First-principles data

hafnium zirconate in Pc, Al_Hf-N_O complex, polar orthorhombic phase, Hf and Zr in alternate (001) planes, charge +3, spin 1/2, on the O site with 2 Hf and 1 Zr at a mean 2.11 Å, about C1 symmetry, nucleus: N with 2 O at 1.32 to 1.34 Å and 1 Al at 1.94 Å, part of the defect and with the most spin | HSE06 | ¹⁴N A-tensor eigenvalue of smallest magnitude: 8.11 MHz | ¹⁴N A-tensor eigenvalue of intermediate magnitude: 9.38 MHz | largest-magnitude principal value of the ¹⁴N hyperfine tensor: 115 MHz | core polarisation term of the ¹⁴N isotropic HFCC: -34.4 MHz
wurtzite AlN in P63mc, Pd on Al's site, charge +1, spin 1, about C3v symmetry, nucleus: N with 3 Al at 1.88 to 1.91 Å and 1 Pd at 2.04 Å, 2.04 Å from the atom with the most spin, mean of 3 alike | HSE06 | ¹⁴N A-tensor eigenvalue of smallest magnitude: 0.56 MHz | ¹⁴N A-tensor eigenvalue of intermediate magnitude: 4.53 MHz | largest-magnitude principal value of the ¹⁴N hyperfine tensor: 23.2 MHz | core polarisation term of the ¹⁴N isotropic HFCC: -8.47 MHz
B1 magnesium monoxide, N_O-Ti_Mg complex, charge -1, spin 1, about C2 symmetry, nucleus: N with 5 Mg at 2.05 to 2.07 Å and 1 Ti at 2.08 Å, part of the defect, 2.08 Å from the atom with the most spin | HSE06 | ¹⁴N A-tensor eigenvalue of smallest magnitude: -0.01 MHz | ¹⁴N A-tensor eigenvalue of intermediate magnitude: -2.12 MHz | largest-magnitude principal value of the ¹⁴N hyperfine tensor: -3.16 MHz | core polarisation term of the ¹⁴N isotropic HFCC: -0.16 MHz
hexagonal gallium mononitride, Rh_Ga center, charge +1, spin 1/2, about C1 symmetry, nucleus: N with 3 Ga at 1.94 to 1.99 Å and 1 Rh at 1.98 Å, 1.98 Å from the atom with the most spin | HSE06 | ¹⁴N A-tensor eigenvalue of smallest magnitude: 8.98 MHz | ¹⁴N A-tensor eigenvalue of intermediate magnitude: 11.1 MHz | largest-magnitude principal value of the ¹⁴N hyperfine tensor: 31.9 MHz | core polarisation term of the ¹⁴N isotropic HFCC: -6.12 MHz
beta-trisilicon tetranitride, Agᵢ center, charge -2, spin 1/2, about Cs symmetry, nucleus: N with 3 Si at 1.69 to 1.83 Å, 1.83 Å from the atom with the most spin, mean of 2 alike | HSE06 (remark: this charge is never the stable one) | ¹⁴N A-tensor eigenvalue of smallest magnitude: 7.46 MHz | ¹⁴N A-tensor eigenvalue of intermediate magnitude: 7.95 MHz | largest-magnitude principal value of the ¹⁴N hyperfine tensor: 11.4 MHz | core polarisation term of the ¹⁴N isotropic HFCC: -0.59 MHz
h-BN in P63/mmc, Mg on B's site next to a vacancy of N, at the measured lattice, charge +1, spin 1/2, about Cs symmetry, nucleus: N with 3 B at 1.46 to 1.49 Å, 2.5 Å from the atom with the most spin, mean of 2 alike | HSE06 | ¹⁴N A-tensor eigenvalue of smallest magnitude: 1.42 MHz | ¹⁴N A-tensor eigenvalue of intermediate magnitude: 1.58 MHz | largest-magnitude principal value of the ¹⁴N hyperfine tensor: 2.95 MHz | core polarisation term of the ¹⁴N isotropic HFCC: -0.36 MHz